Calculated properties

At the PBE level, 2H-SiC (input structure: wurtzite (B4)) shows a total-energy difference E − E_P3m1 of 3.28 meV/atom.